Simulation summary

We ran LAK on scheelite lanthanum niobate (remark: doubtful: it includes the strain energy of another functional's geometry) and found that its energy of formation is -3.59 eV/atom.

We ran r2SCAN meta-GGA on RbK₂NbO₄ [I4̄2m] (remark: doubtful: it includes the strain energy of another functional's geometry) and found that its energy of formation is -2.39 eV/atom.

We ran r2SCAN meta-GGA on Pt6Ge3Si [Amm2] and found that its energy of formation is -0.50 eV/atom.

When BaSrCdPBi [Cmc21] is calculated with DFT (PBEsol), the energy of formation is -0.87 eV/atom.

When TaCrMo₄C₄ [P2/m] is calculated with DFT (PBEsol), the energy of formation is -0.16 eV/atom.

When Fe₄Ni₃ [R3m] is calculated with r2SCAN meta-GGA, the energy of formation is 0.02 eV/atom.

When Co₃PdNi [R3m] is calculated with rev-vdW-DF2 (remark: doubtful: it includes the strain energy of another functional's geometry), the energy of formation is 0.08 eV/atom.

We ran r2SCAN meta-GGA on SrAs₂SeS₃ [P1] and found that its energy of formation is -0.78 eV/atom.

When ZrTi4Co [P4/mmm] is calculated with DFT (PBEsol), the energy of formation is -0.13 eV/atom.

When Mg3La2YZn6In3 [F222] is calculated with DFT (PBEsol), the energy of formation is -0.33 eV/atom.

When ordered Cd₀.₇₅Zn₀.₁₂₅Hg₀.₁₂₅S₀.₇₅Te₀.₂₅ [P1] is calculated with SevenNet-l3i5 (machine-learned potential), the energy of formation is -0.52 eV/atom.

When ordered Na₀.₅Li₀.₅HSe [Pnn2] is calculated with DFT (PBEsol), the energy of formation is -0.58 eV/atom.

When Nb₂CoSi₂ [C2/m] is calculated with r2SCAN+rVV10, the energy of formation is -0.68 eV/atom.

We ran DFT (PBEsol) on CsKO [C2/m] and found that its energy of formation is -1.04 eV/atom.

When Mo4Co3 [P6/mmm] is calculated with HSE06 hybrid DFT, the energy of formation is 0.43 eV/atom.

We ran DFT (PBEsol) on Cu₂ZnBr₄ [I4̄2m] and found that its energy of formation is -0.63 eV/atom.

When Sc3Hf2ZrN6 [C2/m] is calculated with r2SCAN+SOC (remark: doubtful: it includes the strain energy of another functional's geometry), the energy of formation is -2.11 eV/atom.

We ran PET-OMAD-S (machine-learned potential) on TaW₅As₆ [Amm2] and found that its energy of formation is 0.01 eV/atom.

When Ba2Cu3AuP8 [C2] is calculated with DFT-LDA (remark: doubtful: it includes the strain energy of another functional's geometry), the energy of formation is -0.28 eV/atom.

When ordered Mg₀.₈Zn₀.₂Se [R3m] is calculated with PET-OMat-S (machine-learned potential), the energy of formation is -1.14 eV/atom.

When HfPdAgAl [F4̄3m] is calculated with r2SCAN+D3(BJ)-ATM+SOC (remark: doubtful: it includes the strain energy of another functional's geometry), the energy of formation is -0.48 eV/atom.

We ran HSE06 hybrid DFT on TiNb3 [P4/mmm] and found that its energy of formation is 0.07 eV/atom.

When CaLa2Te3 [P-3m1] is calculated with DFT (PBEsol), the energy of formation is -1.61 eV/atom.

When Rh₂Pt₃ [I4/mmm] is calculated with BEEF-vdW (remark: doubtful: it includes the strain energy of another functional's geometry), the energy of formation is 0.01 eV/atom.